1. fcc Cu(110)/tetragonal CdSnAs2(110) stack, lattice match 3: r2SCAN+rVV10 (remark: this method failed a lab check: work of separation) work of separation 1.85 J/m2